At the r2SCAN level, Al₃Ba₂Ge (space group Pmm2) shows an interband contribution to ε2 at 0.5 eV of 7.6, an interband contribution to ε2 at 0.75 eV of 9.0, an interband contribution to ε2 at 1 eV of 10, an interband contribution to ε2 at 1.25 eV of 14, an interband contribution to ε2 at 1.5 eV of 14 and an interband contribution to ε2 at 2 eV of 13.
According to r2SCAN+rVV10, PdLa₄PTe₂ (space group P2/m) has an interband contribution to ε2 at 0.5 eV of 38, an interband contribution to ε2 at 0.75 eV of 24, an interband contribution to ε2 at 1 eV of 12, an interband contribution to ε2 at 1.25 eV of 7.1, an interband contribution to ε2 at 1.5 eV of 4.8 and an interband contribution to ε2 at 2 eV of 5.0.
According to r2SCAN, MoV₈Hf₃ (space group P3m1) has an interband contribution to ε2 at 3 eV of 21 and an interband contribution to ε2 at 5 eV of 9.3.
At the r2SCAN+rVV10 level, NiTa₂Se₄S₂ (space group C2/m) shows an interband contribution to ε2 at 3 eV of 9.0 and an interband contribution to ε2 at 5 eV of 9.2.
According to r2SCAN, Pd₂Y₃ (space group R-3) has an interband contribution to ε2 at 3 eV of 6.9 and an interband contribution to ε2 at 5 eV of 6.2.
At the r2SCAN+rVV10 level, Pd₂Sr₂As (space group C2/m) shows an interband contribution to ε2 at 3 eV of 7.1 and an interband contribution to ε2 at 5 eV of 4.4.
According to r2SCAN, AlCu₆Sc₂ (space group P-3m1) has an interband contribution to ε2 at 0.5 eV of 107, an interband contribution to ε2 at 0.75 eV of 70, an interband contribution to ε2 at 1 eV of 51, an interband contribution to ε2 at 1.25 eV of 37, an interband contribution to ε2 at 1.5 eV of 21 and an interband contribution to ε2 at 2 eV of 11.
At the r2SCAN+rVV10 level, Gd₂SbI₂ (space group P-3m1) shows an interband contribution to ε2 at 3 eV of 3.1 and an interband contribution to ε2 at 5 eV of 6.8.
According to r2SCAN+rVV10, Y₄Te₇ (space group P-42m) has an interband contribution to ε2 at 3 eV of 10 and an interband contribution to ε2 at 5 eV of 12.
At the r2SCAN level, OsTm₂B₆ (space group Pbam) shows an interband contribution to ε2 at 3 eV of 15 and an interband contribution to ε2 at 5 eV of 9.9.
According to r2SCAN, Pb₃Sr (space group Pm-3m) has an interband contribution to ε2 at 0.5 eV of 136, an interband contribution to ε2 at 0.75 eV of 123, an interband contribution to ε2 at 1 eV of 102, an interband contribution to ε2 at 1.25 eV of 51, an interband contribution to ε2 at 1.5 eV of 37 and an interband contribution to ε2 at 2 eV of 14.
At the r2SCAN level, La2PdAuZn4 (space group Amm2) shows an interband contribution to ε2 at 0.5 eV of 73, an interband contribution to ε2 at 0.75 eV of 49, an interband contribution to ε2 at 1 eV of 37, an interband contribution to ε2 at 1.25 eV of 25, an interband contribution to ε2 at 1.5 eV of 19 and an interband contribution to ε2 at 2 eV of 20.
According to r2SCAN, Ba2In6Ge3 (space group P-62m) has an interband contribution to ε2 at 0.5 eV of 62, an interband contribution to ε2 at 0.75 eV of 43, an interband contribution to ε2 at 1 eV of 41, an interband contribution to ε2 at 1.25 eV of 36, an interband contribution to ε2 at 1.5 eV of 30 and an interband contribution to ε2 at 2 eV of 26.
According to r2SCAN, Zn₅Au₆Mg (space group Cmmm) has an interband contribution to ε2 at 3 eV of 6.3 and an interband contribution to ε2 at 5 eV of 3.5.
According to r2SCAN, RuNiLa₂ (space group P2₁/m) has an interband contribution to ε2 at 0.5 eV of 56, an interband contribution to ε2 at 0.75 eV of 49, an interband contribution to ε2 at 1 eV of 41, an interband contribution to ε2 at 1.25 eV of 41, an interband contribution to ε2 at 1.5 eV of 39 and an interband contribution to ε2 at 2 eV of 28.
At the r2SCAN level, C40 niobium disilicide (space group P6₄22) shows an interband contribution to ε2 at 3 eV of 21 and an interband contribution to ε2 at 5 eV of 19.
According to r2SCAN, Pt₄Zr₃Si₄ (space group Immm) has an interband contribution to ε2 at 3 eV of 16 and an interband contribution to ε2 at 5 eV of 11.
According to r2SCAN, Sn₆PdY₂ (space group Cmmm) has an interband contribution to ε2 at 0.5 eV of 75, an interband contribution to ε2 at 0.75 eV of 49, an interband contribution to ε2 at 1 eV of 32, an interband contribution to ε2 at 1.25 eV of 32, an interband contribution to ε2 at 1.5 eV of 34 and an interband contribution to ε2 at 2 eV of 21.
According to r2SCAN, BiP₅ (space group P2₁/m) has an interband contribution to ε2 at 3 eV of 20 and an interband contribution to ε2 at 5 eV of 11.
At the r2SCAN level, PtRhLaP (space group P4/nmm) shows an interband contribution to ε2 at 0.5 eV of 39, an interband contribution to ε2 at 0.75 eV of 29, an interband contribution to ε2 at 1 eV of 23, an interband contribution to ε2 at 1.25 eV of 12, an interband contribution to ε2 at 1.5 eV of 11 and an interband contribution to ε2 at 2 eV of 12.
According to r2SCAN, RhZr₄N₂ (space group Cmcm) has an interband contribution to ε2 at 0.5 eV of 70, an interband contribution to ε2 at 0.75 eV of 54, an interband contribution to ε2 at 1 eV of 37, an interband contribution to ε2 at 1.25 eV of 28, an interband contribution to ε2 at 1.5 eV of 23 and an interband contribution to ε2 at 2 eV of 14.
At the r2SCAN level, Co₂Mn (space group Cmmm) shows an interband contribution to ε2 at 3 eV of 20 and an interband contribution to ε2 at 5 eV of 6.9.
According to r2SCAN+rVV10, RhLa₄Te₂Se (space group P2/m) has an interband contribution to ε2 at 3 eV of 8.1 and an interband contribution to ε2 at 5 eV of 9.6.
At the r2SCAN level, ZrSi2 (space group Cmcm) shows an interband contribution to ε2 at 0.5 eV of 27, an interband contribution to ε2 at 0.75 eV of 29, an interband contribution to ε2 at 1 eV of 27, an interband contribution to ε2 at 1.25 eV of 24, an interband contribution to ε2 at 1.5 eV of 22 and an interband contribution to ε2 at 2 eV of 24.
At the r2SCAN level, La2RhIn3 (space group Pmm2) shows an interband contribution to ε2 at 0.5 eV of 54, an interband contribution to ε2 at 0.75 eV of 39, an interband contribution to ε2 at 1 eV of 30, an interband contribution to ε2 at 1.25 eV of 23, an interband contribution to ε2 at 1.5 eV of 24 and an interband contribution to ε2 at 2 eV of 15.
According to r2SCAN, Y3MgAg2 (space group P4/mmm) has an interband contribution to ε2 at 0.5 eV of 64, an interband contribution to ε2 at 0.75 eV of 46, an interband contribution to ε2 at 1 eV of 25, an interband contribution to ε2 at 1.25 eV of 16, an interband contribution to ε2 at 1.5 eV of 14 and an interband contribution to ε2 at 2 eV of 11.
At the r2SCAN level, InAuMg₆ (space group P-6m2) shows an interband contribution to ε2 at 3 eV of 7.8 and an interband contribution to ε2 at 5 eV of 1.6.
At the r2SCAN level, Hf₃C₂N (space group P-3m1) shows an interband contribution to ε2 at 0.5 eV of 0.57, an interband contribution to ε2 at 0.75 eV of 18, an interband contribution to ε2 at 1 eV of 16, an interband contribution to ε2 at 1.25 eV of 7.1, an interband contribution to ε2 at 1.5 eV of 6.2 and an interband contribution to ε2 at 2 eV of 5.0.
According to r2SCAN, Cu4Zn2Ge (space group Cmmm) has an interband contribution to ε2 at 0.5 eV of 85, an interband contribution to ε2 at 0.75 eV of 54, an interband contribution to ε2 at 1 eV of 47, an interband contribution to ε2 at 1.25 eV of 32, an interband contribution to ε2 at 1.5 eV of 21 and an interband contribution to ε2 at 2 eV of 15.
According to r2SCAN, HfNi7 (space group Fm-3m) has an interband contribution to ε2 at 3 eV of 17 and an interband contribution to ε2 at 5 eV of 9.3.
At the r2SCAN level, TbAsS (space group Pnma) shows an interband contribution to ε2 at 3 eV of 7.7 and an interband contribution to ε2 at 5 eV of 9.8.
According to r2SCAN, GaSc₂Ge₂ (space group P4/mbm) has an interband contribution to ε2 at 0.5 eV of 46, an interband contribution to ε2 at 0.75 eV of 43, an interband contribution to ε2 at 1 eV of 32, an interband contribution to ε2 at 1.25 eV of 26, an interband contribution to ε2 at 1.5 eV of 26 and an interband contribution to ε2 at 2 eV of 24.